Calculated properties

## MgLa2Ge2 (space group P4/mbm), neutral Ge-on-Mg antisite, 30-atom cell
r²SCAN results
DOS within ~0.4 eV of E_F: 0.351 states/eV per atom

## HfNbTe4 (space group P-3m1, no. 164), neutral Nb vacancy, 24-atom host supercell, chemical potentials taken from the elemental phases
vdW-DF-cx results
remark: doubtful: it includes the strain energy of another functional's geometry
formation energy E_f: 2.22 eV

## Al2HfO9Sr3 (space group P-3m1, no. 164), neutral O vacancy (next to 1 Al and 1 Hf), 45-atom supercell
r²SCAN results
average outward relaxation of the first-neighbor shell around the defect: 0.185 Å
largest host-atom relaxation distance: 0.213 Å

## AlOY3 (space group R-3m, no. 166)
HSE06 results
DOS within ~0.4 eV of E_F: 0.519 states/eV per atom